{"compound": "amorphous form of InGaZnO4", "system": "O atom (bonded to 2 In, 1 Ga and 1 Zn at 1.98 to 2.25 Å), sample 4, generated by quenching, no defect introduced", "method": "DFT (r2SCAN)", "remark": "such values missed their lab check; a learned potential made the glass; the sign means little, as η is near 1", "quadrupole coupling C_Q of ¹⁷O [MHz]": 0.80, "field-gradient asymmetry η": 0.97}